Computed values

| formula | space group | case | theory | remark | result |
|---|---|---|---|---|---|
| Ag4BaPd2 | I4/mmm | - | PBEsol | - | lowest zone-centre optic mode frequency (negative when imaginary) 65.78 1/cm |
| Cu4GaLa2Zn3 | P-4m2 | neutral missing Zn atom (v_Zn) (4-fold site), 30-atom cell | r²SCAN+SOC | - | DOS within ~0.4 eV of EF 0.623 states/eV per atom |
| HfIrIn | P-62m | - | HSEsol | - | DOS within ~0.2 eV of EF 0.116 states/eV per atom |
| Cu2ScSi (001) | Cmcm | 6.3 Å film | PBEsol | - | DOS within ~0.2 eV of EF 0.652 states/eV per atom |
| ScTl2SbTe4 | P2/m | Pb substituting for Tl (site 1 of 2), 1 in 8 | r²SCAN+rVV10 | - | substitution energy E_sub 0.6 eV |
| stannite Cu2SiTe4Zn | I-42m | Se atom occupying a Zn lattice site (Se_Zn), 1 in 4 | HSE06 | doubtful: it includes the strain energy of another functional's geometry | substitution energy E_sub 2.4 eV |
| Cr7Fe | R-3m | Mn atom occupying a Fe lattice site (Mn_Fe), 1 in 4 | BEEF-vdW | - | DOS within ~0.4 eV of EF 0.968 states/eV per atom; spin polarization near the Fermi level 11.87 %; total spin magnetic moment of the cell 5.782 μ_B; largest atomic spin magnetic moment 1.651 μ_B |
| SnGe | P63/mmc | (10-10) surface, 11.2 Å film, hydrogen-capped | r2SCAN | - | surface energy γ relative to the bulk crystal and gas-phase H2 0.373 J/m² |
| CaSe8Y6 | Fm-3m | neutral missing Y atom (v_Y), 60-atom cell, from the pure elements | PBEsol | doubtful | energy of formation 1.5 eV |
| AlIr2SbTa2 | Fdd2 | neutral interstitial Sb (Sb_i), 24-atom cell, from the pure elements | TPSS | doubtful: it includes the strain energy of another functional's geometry | energy of formation 2.8 eV |
| PdS8Ti4 | F-43m | - | r2SCAN | - | unit cell dimension a 10.02 Å |
| GeHf2Sb | R3m | neutral N interstitial defect (N_i), 28-atom cell, from the pure elements | BEEF-vdW | doubtful: it includes the strain energy of another functional's geometry | energy of formation -0.2 eV |
| TlNiO3 | Pnma | (100) surface, 10.6 Å film | HSE06 | doubtful: it includes the strain energy of another functional's geometry | surface energy σ 0.9 J/m² |
| CoGeMn | P-62m | - | MACE-MPA-0 (machine-learned potential) | - | C44 82.47 GPa; Voigt-Reuss-Hill Poisson ratio ν_VRH 0.330; polycrystalline longitudinal sound velocity 5.226 km s⁻¹; polycrystalline shear wave velocity 2.633 km s⁻¹; elastic Debye temperature θD 372.9 K |
| CuTe2Zr6 (10-10) | P-62m | 19.7 Å film | PBEsol | - | DOS within ~0.2 eV of EF 0.990 states/eV per atom |
| CuVO3 | Cm | (010) surface, 6.3 Å film | PBEsol | - | ionisation energy 5.0 eV |